Calculated properties

Crystal  Case  Theory  Remark  Reactive adsorption energy from the gas (negative if exothermic) [eV]
acetylacetone (enol) adsorbed on hydroxylated wurtzite ZnO(10-10), with 3.0 terminal OH, 3.0 bridging OH and 3.0 H2O per nm²  coverage 0.75 per nm², reacted: split into C5H7O2 (on Zn) and H (on O), 1 O-H bond opened  ωB97M-V//r²SCAN+rVV10  not checked against measurements; other products may be lower  -0.90
F2 on α-quartz SiO2(0001) with 9.7 geminal silanols per nm²  coverage 0.70 per nm², reacted: split into OHF (with OH from the surface, unbound) and F (on Si), 1 F-F bond opened  rev-vdW-DF2//r²SCAN+rVV10  the same calculation in r2SCAN+rVV10 missed its lab check; other products may be lower  -1.74
CF2 on hydroxylated monoclinic HfO2(-111) with 2.3 terminal and 2.3 bridging OH per nm²  coverage 0.76 per nm², reacted: split into CHF (with H from the surface, on O) and F (on Hf), 1 C-F bond opened  ωB97M-V//r²SCAN+rVV10  not checked against measurements; other products may be lower  -2.65
adsorbed F2 on a fluorinated monoclinic ZrO2 (-111) surface carrying 18.0 F atoms per nm²  coverage 0.75 per nm², reacted: split into 2 × F (on Zr), 1 F-F bond opened  r²SCAN+rVV10  not checked against measurements; the surface is metastable, as it has a lower form; other products may be lower  -2.56